According to LAK ΔSCF on r2SCAN geometries, a Zn atom (with a share of the trapped electrons; neighbours O at 2.02, 2.05 and 2.08 Å; nearest metal Ga at 2.50 Å; 1.48 Å from the defect) at an O vacancy (charge 0; the missing O was bonded to 1 Ga and 2 Zn; nearest metals Ga at 1.5 Å, Zn at 1.5 Å, Zn at 2.2 Å, Ga at 3.2 Å and Ga at 3.6 Å) in amorphous form of InGaZnO$_4$ (remark: not checked against measurements; a learned potential made the glass) has an E$_B$(Zn 2p) − ⟨E$_B$(Zn 2p, defect-free film)⟩ of 0.03 eV.
At the self-consistent HSE06 on r2SCAN+rVV10 geometries level, a hexagonal wurtzite Al$_{0.67}$Sc$_{0.33}$N(0001) slab between the Ta-terminated (111) surfaces of two TaN electrodes shorted together (monodomain ordered-alloy ferroelectric (zigzag minority-cation chains) 8 cation layers thick, B1 TaN constrained to its in-plane lattice, abrupt interfaces) (remark: not checked against measurements; the electrode is strained by up to 5.4%; a band edge is near the Fermi level in r2SCAN+rVV10, so carriers may spill into the film; a hybrid is unreliable in the metal) shows an internal electric field along the film normal (positive along the polarization) of -5.2 MV/cm.